| Compound | System | Theory | Remark | Strain energy E_strain relative to the zero-stress cell [meV per formula unit] | Average in-plane stress (tensile positive) [GPa] |
|---|---|---|---|---|---|
| rutile TiO₂ | pseudomorphic (110) layer, biaxial strain ε∥ = -2%, Imma | r2SCAN+rVV10 | not checked against measurements | 50.3 | -13.3 |